crystal; functional; remark; work of separation [J/m²]
trigonal SiTe2(0001) on monoclinic BiVO4(110); r2SCAN+rVV10; this method failed a lab check: work of separation; 0.280